With r2SCAN meta-GGA, we obtain for Zr2AlN MAX phase (10-10) a surface energy per unit area of 1.61 J m-2.